{"compound": "unmodified copper (111)", "system": "ordered monolayer of the carboxylic acid C9H18O2 (R-COOH → RCOO* + ½ H2, R = octyl), grafting density 5.21 molecules/nm², 2 per simulation cell", "method": "optB88-vdW on rev-vdW-DF2 geometries", "remark": "not checked against measurements", "reaction energy per molecule (from the uncoated surface and the gas, negative if favourable) [eV]": -1.58}
{"compound": "bare Mo(110)", "system": "ordered monolayer of the carboxylic acid C9H18O2 (R-COOH → RCOO* + ½ H2, R = octyl), 4.77 molecules per nm², 1 per cell", "method": "r²SCAN+rVV10 on rev-vdW-DF2 geometries", "remark": "not checked against measurements; a carboxylate has bent over, and binds through its carbon too", "reaction energy per molecule (from the uncoated surface and the gas, negative if favourable) [eV]": -3.06}
{"compound": "bare monoclinic HfO2(-111)", "system": "ordered monolayer of the sulfonic acid C12H26O3S (R-SO3H → RSO3* + H*, R = dodecyl, H* on a surface anion), 4.58 molecules per nm², 2 per cell", "method": "r²SCAN+rVV10 on rev-vdW-DF2 geometries", "remark": "not checked against measurements", "reaction energy per molecule (from the uncoated surface and the gas, negative if favourable) [eV]": -3.52}
{"compound": "unmodified ruthenium (0001)", "system": "ordered monolayer of the amine C4H11N (R-NH2 → RNH2*, R = butyl), grafting density 3.97 molecules/nm², 1 per simulation cell", "method": "BEEF-vdW on rev-vdW-DF2 geometries", "remark": "not checked against measurements", "reaction energy per molecule (from the uncoated surface and the gas, negative if favourable) [eV]": -0.84, "work function of the uncoated surface [eV]": 5.23}
{"compound": "bare α-Al2O3(0001)", "system": "ordered monolayer of the carboxylic acid C3H6O2 (R-COOH → RCOO* + H*, R = ethyl, H* on a surface anion), 3.41 molecules per nm², 2 per cell", "method": "optB88-vdW on rev-vdW-DF2 geometries", "remark": "not checked against measurements; a surface atom has sunk, which raises the work function, and another form may be as low", "reaction energy per molecule (from the uncoated surface and the gas, negative if favourable) [eV]": -2.53}
{"compound": "unmodified tungsten (110)", "system": "ordered monolayer of the thiol C11H24S (R-SH → RS* + ½ H2, R = undecyl), grafting density 4.04 molecules/nm², 2 per simulation cell", "method": "optB88-vdW on rev-vdW-DF2 geometries", "remark": "not checked against measurements", "reaction energy per molecule (from the uncoated surface and the gas, negative if favourable) [eV]": -3.46}
{"compound": "unmodified gold (111)", "system": "ordered monolayer of the phosphonic acid C12H27O3P (R-PO(OH)2 → RPO3H* + ½ H2, R = dodecyl), grafting density 3.92 molecules/nm², 2 per simulation cell", "method": "optB88-vdW on rev-vdW-DF2 geometries", "remark": "not checked against measurements; without the herringbone reconstruction", "reaction energy per molecule (from the uncoated surface and the gas, negative if favourable) [eV]": -1.81}
{"compound": "bare anatase TiO2(101)", "system": "ordered monolayer of the thiol C8H18S (R-SH → RS* + H*, R = octyl, H* on a surface anion), 3.45 molecules per nm², 2 per cell", "method": "optB88-vdW on rev-vdW-DF2 geometries", "remark": "not checked against measurements; protons moved, so the layer isn't quite the equation's product", "reaction energy per molecule (from the uncoated surface and the gas, negative if favourable) [eV]": -1.69}
{"compound": "unmodified ZrO2(-111) in the monoclinic phase", "system": "ordered monolayer of the sulfonic acid C18H38O3S (R-SO3H → RSO3* + H*, R = octadecyl, H* on a surface anion), grafting density 4.51 molecules/nm², 2 per simulation cell", "method": "optB88-vdW on rev-vdW-DF2 geometries", "remark": "not checked against measurements", "reaction energy per molecule (from the uncoated surface and the gas, negative if favourable) [eV]": -4.39}
{"compound": "α-quartz SiO2(0001) with 9.7 geminal silanols per nm²", "system": "ordered monolayer of the aminosilane C14H16F17NSi (O-H* + R-SiMe2(NMe2) → O-SiMe2R* + HNMe2, R = 1H,1H,2H,2H-perfluorodecyl), 3.25 molecules per nm², 2 per cell", "method": "r²SCAN+rVV10 on rev-vdW-DF2 geometries", "remark": "not checked against measurements", "reaction energy per molecule (from the uncoated surface and the gas, negative if favourable) [eV]": -0.52}
{"compound": "pristine (100) face of TiN", "system": "ordered monolayer of the phosphonic acid C6H7O3P (R-PO(OH)2 → RPO3H* + ½ H2, R = phenyl), grafting density 4.48 molecules/nm², 2 per simulation cell", "method": "rev-vdW-DF2", "remark": "not checked against measurements", "reaction energy per molecule (from the uncoated surface and the gas, negative if favourable) [eV]": -3.25, "reaction energy per area (from the uncoated surface and the gas, negative if favourable) [eV/nm²]": -14.6, "work function of the uncoated surface [eV]": 3.19}
{"compound": "unmodified cobalt (0001)", "system": "ordered monolayer of the alkyne C10H18 (R-C≡CH → RCC* + ½ H2, R = octyl), grafting density 5.44 molecules/nm², 2 per simulation cell", "method": "optB88-vdW on rev-vdW-DF2 geometries", "remark": "not checked against measurements", "reaction energy per molecule (from the uncoated surface and the gas, negative if favourable) [eV]": -2.63}
{"compound": "bare wurtzite ZnO(10-10)", "system": "ordered monolayer of the thiol C18H38S (R-SH → RS* + H*, R = octadecyl, H* on a surface anion), grafting density 3.98 molecules/nm², 2 per simulation cell", "method": "r²SCAN+rVV10 on rev-vdW-DF2 geometries", "remark": "not checked against measurements", "reaction energy per molecule (from the uncoated surface and the gas, negative if favourable) [eV]": -3.47}
{"compound": "unmodified iridium (111)", "system": "ordered monolayer of the thiol C18H38S (R-SH → RS* + ½ H2, R = octadecyl), grafting density 4.49 molecules/nm², 2 per simulation cell", "method": "BEEF-vdW on rev-vdW-DF2 geometries", "remark": "not checked against measurements; a thicker slab probably binds a little more strongly", "reaction energy per molecule (from the uncoated surface and the gas, negative if favourable) [eV]": -2.38}
{"compound": "bare Cu2O(111)", "system": "ordered monolayer of the phosphonic acid C11H25O4P (R-PO(OH)2 → RPO3H* + H*, R = 11-hydroxyundecyl, H* on a surface anion), 4.84 molecules per nm², 3 per cell", "method": "BEEF-vdW on rev-vdW-DF2 geometries", "remark": "not checked against measurements; a non-stoichiometric surface may be more stable; not every molecule is bonded to the surface; protons moved, so the layer isn't quite the equation's product; includes a rearrangement of the surface", "reaction energy per molecule (from the uncoated surface and the gas, negative if favourable) [eV]": -2.28}